First-principles data

compound  space group  method  nearest neighbours (V–Ir) [Å]  nearest neighbours (Pd–Pd) [Å]
V5Ir4Pd  P4/mmm  r2SCAN  2.65  2.73